Calculations on a Zr_Hf-Zr_Hf pair in ferroelectric orthorhombic hafnium(IV) oxide (charge -1, spin 1/2, about C1 symmetry, nucleus: O with 2 Hf at 2.01 to 2.08 Å and 1 Zr at 2.19 Å, 3.58 Å from the atom with the most spin) with r2SCAN on HSE06 geometries (remark: the electron may be partly the host's own) yield a quadrupole coupling eQVzz/h of ¹⁷O of 1.66 MHz and a net spin on the atom (in its Voronoi cell) of 0.059 electrons.